Mg2Ru5B4 (Pbam), r2SCAN structure, axes c < a < b by r2SCAN with spin–orbit coupling + Boltzmann transport with a constant mean free path (remark: the same calculation in r2SCAN missed its lab check; so anisotropic that a polycrystal's value can lie far from the mean) => apparent Hall density at T = 295 K based on the magnitude of the average RH 3.37 ×10²² cm⁻³, Hall mobility per nanometre of carrier mean free path (T = 295 K) 1.03 cm2/V·s
Pt(PF3)2 dissociation into Pt(PF3) and PF3 on the Si-terminated (011) surface of PtSi (lattice axes b < a < c) by r2SCAN+rVV10//rev-vdW-DF2 (remark: the same calculation in rev-vdW-DF2 missed its lab check) => intrinsic activation energy of the surface step, from the adsorbed reactant 1.08 eV
ZB GaN containing 16.7% calcium and 16.7% titanium (cation basis), 0 GPa, Ga32Ca8Ti8N48 quasirandom supercell, single configuration by r2SCAN+rVV10 => effective coordination number (ECN) of Ga 3.9, average first-shell bond length of Ga 1.959 Å, effective coordination number (ECN) of Ti 3.9, average first-shell bond length of Ti 1.928 Å, effective coordination number (ECN) of Ca 4.0, average first-shell bond length of Ca 2.263 Å
monoclinic HfO2 (P2_1/c), Si on the Hf site, ground-state configuration in each charge state by r2SCAN meta-GGA (remark: the supercell may bias an open shell's anisotropy; not checked against measurements) => lowest principal value of the elastic dipole tensor for q = +1, EF = E_VBM (positive = expansive) -14.8 eV, intermediate principal component of the defect elastic dipole in charge state +1, Fermi energy at the valence-band maximum, positive for a defect that expands the host -6.5 eV, most positive principal value of the elastic dipole tensor for charge state +1, Fermi level pinned at the VBM (positive for an expansive defect) 0.2 eV
amorphous SiO2 with 4.1 OH per nm², reaction SiMe(NMe2)3 → SiC7H21N3(H)* (in which the surface's O-H bond parts, with what it took from the surface in brackets; SiMe(NMe2)3 = tris(dimethylamino)(methyl)silane), 1.45 nm² cell, gas at 10 Pa by transition-state theory on r2SCAN+rVV10 (remark: this method missed its lab check on sticking probabilities; one patch of a glass that a learned potential made; the reference surface relaxed to a lower form; the slab has a lower form) => log10(k_rev/s⁻¹) at 250 °C 9.9
N vacancy near the Si3N4/polar-Al0.25Ga0.75N interfaces, N-face (000-1) Al0.25Ga0.75N/a-Si3N4 interface 2, site 1.8 Å into the Si3N4, bonded to 3 Si by HSE06 hybrid DFT (remark: one site in one model; this method missed its lab check) => +3/+2 trap level above the Al0.25Ga0.75N valence band edge 1.24 eV, EC − Et (+3/+2, Al0.25Ga0.75N) 2.49 eV, ε(+3/+2) − E_VBM, a-Si3N4 0.67 eV, (+3/+2) charge transition level below the CBM of amorphous Si3N4 3.77 eV, +2/+1 trap level above the Al0.25Ga0.75N valence band edge 1.92 eV, EC − Et (+2/+1, Al0.25Ga0.75N) 1.81 eV
orthorhombic molybdenum carbide Mo2C (Pbcn), Al solute, element-rich limits at μi = μi(pure element) or where a vacancy formation energy reaches zero, other compounds neglected by RPBE on r2SCAN geometries (remark: not checked against measurements) => equilibrium activation energy for diffusion by the interstitial mechanism, relative to its most stable site (Mo-rich limit) 4.97 eV, equilibrium activation energy for diffusion by the interstitial mechanism, relative to its most stable site (C-rich limit) 5.25 eV
formation of the PH3⁺/Pt(CO)3⁻ ion pair in electron collisions with free Pt(CO)3(PH3) molecules by r2SCAN-D4//ωB97X-D3(BJ) (remark: not checked against measurements) => thermochemical onset at 0 K 8.80 eV
gas-phase dissociative electron attachment e⁻ + VO(OiPr)2 → VO(OiPr)⁻ + OiPr by ωB97M-V//ωB97X-D3(BJ) (remark: not checked against measurements) => thermochemical onset at 0 K 2.97 eV
InGaZnO4 in a low-density amorphous state at 5.24 g/cm³, Zn atom (bonded to 4 O; 3.45 Å from the defect) at interstitial H (charge -1; as a hydroxyl; nearest metals Zn at 2.5 Å, Ga at 2.5 Å, In at 2.6 Å, In at 2.7 Å and Zn at 3.0 Å) by LAK on r2SCAN geometries (remark: such values missed their lab check; a learned potential made the glass; metals trap two of the electrons, and in HSE06 such forms are almost never as stable as charge +1; includes a lasting rearrangement of the glass) => ⁶⁷Zn NQCC (C_Q) 10.4 MHz
wurtzite AlN (P63mc), Mg on Al's site next to interstitial H, in its lowest form at each charge by r2SCAN meta-GGA (remark: the pair may not be bound; not checked against measurements) => lowest principal value of the elastic dipole tensor for q = -2, EF = E_VBM (positive = expansive) 1.4 eV, intermediate principal component of the defect elastic dipole in charge state -2, Fermi energy at the valence-band maximum, positive for a defect that expands the host 18.1 eV, most positive principal value of the elastic dipole tensor for charge state -2, Fermi level pinned at the VBM (positive for an expansive defect) 18.8 eV
AlCl3 adsorbed at the bare (10-10) facet of GaN, coverage 1.01 per nm², reacted: split into AlCl2 (on Ga and N) and Cl (on Ga), 1 Al-Cl bond opened by r2SCAN+rVV10 (remark: not checked against measurements; counts from the monomer, though the vapour can be largely dimers; other products may be lower) => reactive chemisorption energy, gas-phase reference (negative = exothermic) -3.55 eV
the gas-phase dissociative electron attachment e⁻ + SiCl3(OCH2CF3) → SiCl3⁻ + OCH2CF3 by r2SCAN-D4//ωB97X-D3(BJ) (remark: not checked against measurements) => thermochemical onset at 0 K 1.97 eV
beta-Ga2O3, N–N defect pair (N_{O}–N_{O}), charge -1, spin 1/2, on the O site with 3 Ga at a mean 1.87 Å and the O site with 3 Ga at a mean 1.87 Å, about C2h symmetry, nucleus: N with 3 Ga at 1.85 to 1.90 Å, part of the defect and with the most spin, mean of 2 alike by r2SCAN on HSE06 geometries (remark: this charge is never the stable one) => ¹⁴N nuclear quadrupole coupling constant 0.71 MHz, spin density integrated over the atom's Voronoi cell 0.479 electrons
adsorbed atomic Ti on Al-terminated Al3Ti(110) (D0_22 structure), unreconstructed, termination with the lowest surface energy by RPBE (remark: not checked against measurements; its lowest form is Ti on Al's site plus Al adatom; uses lower magnetic states in which it wasn't relaxed) => effective formation energy at 300 °C relative to the stoichiometric bulk crystal 1.37 eV
gas-phase dissociation SnMe3(CH2tBu) → SnMe3 + CH2tBu by ωB97M-V//ωB97X-D3(BJ) (remark: not checked against measurements) => dissociation energy at 0 K 2.91 eV